{"formula": "2H-moly disulfide", "sg": "P6₃/mmc", "case": "substitutional selenium on the sulfur site paired with substitutional selenium on the sulfur site (SeS–SeS), 2H polytype, at the measured lattice, charge 0, atom: Mo with 4 S at 2.40 Å and 2 Se at 2.51 Å, 2.5 Å from the defect", "xc": "HSE06 ΔSCF on r2SCAN geometries", "remark": "such values missed their lab check, which had only other elements", "change in molybdenum 3d binding energy from its perfect-crystal value [eV]": -0.16}